First-principles data

orthorhombic Ba3Sn9Bi2 (space group Immm) by r2SCAN → DOS at E_F with SOC 0.43 per eV per atom
monoclinic AsIF8 (space group C2/c) by r2SCAN+rVV10 → F 2p orbital occupancy per atom 5.5, centroid of the occupied F 2p PDOS (E_VBM = 0) -4.00 eV